First-principles data

- TaNbWC3 (I4mm): DFT-LDA volume 10.5 Å³/atom
- Sb2STe2 (R3m): PET-OMAD-S+D3(BJ) (machine-learned potential) bulk modulus 50 GPa
- fluorite-type barium fluoride(111) slab, 10.8 Å film: DFT (PBE) ionization energy 7.24 eV
- ordered W$_{0.5}$Mo$_{0.5}$Se$_2$ (Cm, no. 8), isolated sheet, 2 layers: vdW-DF-C09 (remark: doubtful) ionization energy 5.16 eV
- high-temperature clinoenstatite (magnesium metasilicate) (C2/c, no. 15): HSE06@PBE theoretical widest gap near the Fermi level 6.499 eV, theoretical gap between filled and empty levels 6.499 eV; vs expt.: MgSiO3 (enstatite, Pbca): band gap 8.8 eV (300 K, normal-incidence specular reflectance)
- ordered HgS$_{0.2}$Te$_{0.8}$ (Imm2, no. 44): Stillinger-Weber (force field) volume 31.7 Å³/atom
- Ta$_5$Nb (P2/m, no. 10): PET-OMAD-S (machine-learned potential) bulk modulus 172 GPa
- CrGaS$_2$Br$_2$ (Pmm2, no. 25): rev-vdW-DF2 lattice constant a 3.551 Å, lattice constant b 4.819 Å, lattice constant c 7.965 Å, density 4.212 g/cm³, mean distance to the nearest neighbour 2.453 Å, mean spacing of the layers 7.965 Å
- HfTaCN (P1, no. 1), Bi replacing Hf (site 2 of 3), 1 in 6: PET-OMat-S (machine-learned potential) substitution energy 7.30 eV
- ordered GaTe$_{0.5}$S$_{0.5}$, isolated sheet: HSE06@PBE theoretical band gap 1.64 eV
- Pb2WMoO8 (C2), In substituting for Pb (site 1 of 2), 1 in 4: DFT (PBE) net spin moment of the cell 1 μB
- Na2LiGa3S3Se3 (P31m): DFT (PBE) transverse speed of sound in a polycrystal 2.253 km/s, elastic Debye temperature 275.5 K
- TiZrPTe$_2$, neutral missing Te atom (next to 3 Ti) in a sheet, 35-atom cell: DFT (PBE) (remark: doubtful) work function 4.89 eV
- ordered Ga$_{0.4}$Al$_{0.6}$Sb(100) slab (C2, no. 5), 19.4 Å film: r2SCAN meta-GGA ionization energy 4.66 eV
- VMoN$_2$(11-20) slab (P-6m2, no. 187), 4.2 Å film: r2SCAN meta-GGA density of states within about 0.2 eV of the Fermi level 0.554 states/eV per atom
- YScInN$_3$(11-20) slab (P3m1, no. 156), 8.4 Å film: HSE06 hybrid DFT theoretical smallest direct gap 1.553 eV
- Ag$_4$WO$_4$(110) slab (I4/mmm, no. 139), 9.9 Å film: DFT-LDA surface energy 0.54 J/m2
- In$_4$Al$_3$P$_5$As$_2$ (Cm, no. 8), neutral P on the As site (next to 1 Al and 3 In), 42-atom cell, from the pure elements: MACE-MPA-0 (machine-learned potential) defect formation energy -0.25 eV
- Sr2CuO3 (Immm), (010) surface, 3.9 Å film: DFT (PBEsol) mean distance to the nearest neighbour 2.059 Å, distance between the film's outermost nuclei 2.737 Å, shortest distance between two atoms 1.861 Å
- WPdSi (Pnma), (001) surface, 3.7 Å film: DFT (PBE) density of states within about 0.2 eV of the Fermi level 0.611 states/eV per atom
- ordered Sn$_{0.5}$Si$_{0.5}$O$_2$ (C222$_1$, no. 20): MACE-MPA-0 (machine-learned potential) volume 17.9 Å³/atom
- Cd$_3$SSe$_2$(100) slab (Imm2, no. 44), 6.5 Å film: DFT (PBE) ionization energy 5.73 eV
- Th2Ni17 (P63/mmc), neutral Th vacancy (20-fold site), 38-atom cell: r2SCAN meta-GGA mean outward shift of the defect site's first shell of neighbours -0.023 Å, largest shift of a host atom 0.058 Å
- In$_3$Ga$_2$P$_2$As$_3$ (R3m, no. 160): DFT (PBEsol) energy of formation -0.21 eV/atom
- B1 scandium phosphide: BLYP theoretical band gap 0.00 eV; vs expt.: band gap 1.1 eV (p to d gap)
- θ-aluminium oxide(001) slab, 16.3 Å film: DFT-LDA ionization energy 6.89 eV
- BiSbSTe2 (R3m), sheet, 2 layers: PET-OMAD-S+D3(BJ) (machine-learned potential) cleavage energy 0.69 J/m2
- Ru$_5$Rh (Pmm2, no. 25): r2SCAN meta-GGA density of states within about 0.4 eV of the Fermi level 0.870 states/eV per atom
- Ca$_4$As$_2$Se (P-6m2, no. 187): DFT (PBEsol) energy of formation -1.23 eV/atom
- cadmium aluminum selenide (I4$_1$/amd, no. 141), Hg replacing Cd, 1 in 4: vdW-DF-cx (remark: doubtful: it includes the strain energy of another functional's geometry) substitution energy 0.81 eV
- β-iron monoboride(001) slab (Pnma, no. 62), 8.0 Å film: PW91 (remark: doubtful: it includes the strain energy of another functional's geometry) surface energy 2.80 J/m2
- Pt3SeS5 (P3m1), Fe substituting for Pt (site 2 of 3), 16.7% Fe: rev-vdW-DF2 density of states within about 0.4 eV of the Fermi level 0.300 states/eV per atom, spin polarisation near the Fermi level -47.18 %, net spin moment of the cell 1.434 μB, largest spin moment on one atom 1.418 μB